Computed values

Compound  Space group  Theory  Average Bader volume per Sr atom [Å^3]  Average Bader volume per Ca atom [Å^3]  Average Bader volume per Ir atom [Å^3]
Sr$_3$CaIr  C2/c  r2SCAN+rVV10  37.5  34.9  60.0